Simulation summary

We ran r2SCAN on the (001) facet of monoclinic In2Ag3Ca2 (C2/m, monoclinic) (film 13.1 angstroms in thickness) and found that its mean NN distance is 2.913 Å, its distance between the top and bottom atomic planes of the slab is 12.05 Å and its minimum distance between any two atoms is 2.763 Å. We ran r2SCAN on the In_Mg defect in tetragonal ordered Mg0.25Cd0.75Po (I-42m, tetragonal) (1/4 substitution) and found that its length of lattice vector a is 6.801 Å, its unit-cell edge length c is 13.33 Å, its mean distance between the dopant and its 4 nearest neighbours is 2.991 Å and its relative variation of the volume per atom is 1.343 %. When the Zr_W defect in β-tungsten monoboride (1/14 substitution) is calculated with HSE06, the ΔE_sub is -1.2 eV. When monoclinic ordered PbS0.75Te0.25 (Cm, monoclinic) is calculated with HSE06, the computed max. energy gap near EF is 0.821 eV and the computed energy of the lowest unoccupied state relative to the highest occupied state is 0.821 eV. We ran PBEsol on tetragonal Bi2CoLa4 (I4/mmm, tetragonal) and found that its computed VBM–CBM gap is 0.0 eV. When the Au_Pt defect (site 1 of 2) in TiAl3-type Pt3V (1/24 substitution) is calculated with PBEsol, the near-Fermi-level density of states (DOS, window half-width ≈ 0.4 eV) is 0.894 states/eV per atom, the spin polarisation of the electronic states near the Fermi level is 20.40 %, the total magnetic moment per cell is 4.381 Bohr magnetons and the largest local spin magnetic moment μ_spin is 0.671 Bohr magnetons. When tetragonal AuCo2Zr2 (P4/mbm, tetragonal) is calculated with PBEsol, the length of lattice vector a is 6.887 Å and the unit-cell edge length c is 3.293 Å. We ran PET-OMat-S (machine-learned potential) on FeRuCoNi (Fmmm) and found that its Hill-averaged shear modulus GH is 97.08 GPa, its Young's modulus E in the Hill approximation is 236.5 GPa, its maximum zone-centre phonon frequency ω_max of the modelled cell is 259.1 cm⁻¹, its excess enthalpy over a mechanical mixture of Pmmm Ru2CoNi and Pmmm Fe2CoNi is 3.568 meV atom⁻¹, its Poisson's ratio (Voigt–Reuss–Hill average) is 0.218 and its longitudinal sound velocity vl (polycrystalline) is 5.254 km/s. We ran HSE06+D3(BJ) on a 2D sheet of monoclinic V2PtS6 (C2/m, monoclinic) (2-layer stack) (remark: doubtful) and found that its WF is 5.6 eV. When the Fe_Ir defect (4-fold site) in tetragonal AlIr5Mg2B2 (P4/mbm, tetragonal) (1/20 substitution) is calculated with mBEEF, the near-Fermi-level density of states (DOS, window half-width ≈ 0.4 eV) is 0.281 states/eV per atom, the spin polarisation of the electronic states near the Fermi level is -2.43 %, the total magnetic moment per cell is 1.933 Bohr magnetons and the largest local spin magnetic moment μ_spin is 2.111 Bohr magnetons. When the Cd_Sb defect in tetragonal Bi2Zr4Sb (I-42d, tetragonal) (1/4 substitution) is calculated with PBEsol, the near-Fermi-level density of states (DOS, window half-width ≈ 0.4 eV) is 0.734 states/eV per atom. When the (001) facet of orthorhombic CrLaS3 (Pnma, orthorhombic) (film 19.4 angstroms in thickness) is calculated with r2SCAN, the total magnetic moment per atom is 0.6 μ_B/atom. When the (100) facet of monoclinic ZnCa2NAs (P2_1/m, monoclinic) (film 12.7 angstroms in thickness) is calculated with PBEsol+D3 (remark: doubtful: it includes the strain energy of another functional's geometry), the γ_surf is 1.1 J m-2. We ran HSE12 on tetragonal PdRhFe (P4/nmm, tetragonal) and found that its total magnetic moment per atom is 1.6 μ_B/atom. We ran r2SCAN on Ba substituting for K in KCuS (P63/mmc) (1 in 8) and found that its ΔE_sub is 0.0 eV. We ran r2SCAN on rhombohedral AlZnAsSe (R3m, rhombohedral) and found that its V/N is 23 Å3/atom. When the O_N defect (next to 3 Zr) in rhombohedral Zr3Si3N8 (R3, rhombohedral) (1/16 substitution) is calculated with r2SCAN, the ΔE_sub is -1.5 eV. We ran optB88-vdW on the Se_Br defect in tetragonal Cs2GeCl5Br (I4mm, tetragonal) (1/4 substitution) and found that its total magnetic moment per cell is 1 Bohr magnetons and its largest local spin magnetic moment μ_spin is 0.801 Bohr magnetons. When the (10-10) facet of hexagonal PdZr6Te2 (P-62m, hexagonal) (film 13.3 angstroms in thickness) is calculated with HSE06, the near-Fermi-level density of states (DOS, window half-width ≈ 0.2 eV) is 0.754 states/eV per atom. When the (100) facet of orthorhombic IrSr2O3 (Immm, orthorhombic) (film 7.3 angstroms in thickness) is calculated with r²SCAN+D3(BJ), the γ_surf is 1.4 J m-2. We ran HSE12s on the (111) facet of cubic Tl2PtCl6 (thallous chloroplatinate) (Fm-3m, cubic) (film 11.2 angstroms in thickness) and found that its computed direct band gap is 3.265 eV. When a neutral Sn interstitial in Ti6Sn2O (P-3m1) (27-atom cell, from the pure elements) is calculated with r²SCAN+rVV10, the formation energy is 4.7 eV. When orthorhombic TlGeI3 (Pnma, orthorhombic) is calculated with DD-r²SCANH, the computed max. energy gap near EF is 2.804 eV and the computed energy of the lowest unoccupied state relative to the highest occupied state is 2.804 eV. We ran LDA on the Bi_Ta defect in 3R-tantalum(IV) selenide (doped with 25% bismuth) and found that its near-Fermi-level density of states (DOS, window half-width ≈ 0.4 eV) is 0.428 states/eV per atom. When the (101) facet of tetragonal ordered Nb2W2.5Mo0.5 (P4/mmm, tetragonal) (film 12.5 angstroms in thickness) is calculated with HSE06 (remark: doubtful: it includes the strain energy of another functional's geometry), the γ_surf is 3.7 J m-2. When the Rh_Cu defect in delafossite CuYO2 (R-3m, rhombohedral) (doped with 14.3% rhodium) is calculated with PBEsol, the total magnetic moment per cell is 2 Bohr magnetons. We ran PBEsol+SOC on the (110) facet of tetragonal Pt2YBa (P4/mmm, tetragonal) (film 10.1 angstroms in thickness) and found that its WF is 2.6 eV. When the (110) surface of Sr2Nb2O7 (C2/m) (16.9 Å film) is calculated with r²SCAN+D3(BJ), the E_vac − E_VBM is 6.5 eV. When the (100) facet of tetragonal Ga2Co2Sr (P4/nmm, tetragonal) (film 6.2 angstroms in thickness) is calculated with PBEsol, the WF is 3.6 eV. When the Ni_Fe defect in tetragonal PtFeHf4 (P4/mcc, tetragonal) (1/4 substitution) is calculated with HISS, the near-Fermi-level density of states (DOS, window half-width ≈ 0.4 eV) is 0.704 states/eV per atom. When the Vac_O (q = 0) defect in trigonal VPbAsO6 (P312, trigonal) (27-atom cell, μi = μi(pure element)) is calculated with PBEsol, the formation energy is 2.4 eV. When a neutral H vacancy in a sheet of VSe2H (48-atom cell) is calculated with LDA, the E_vac − E_VBM is 5.7 eV.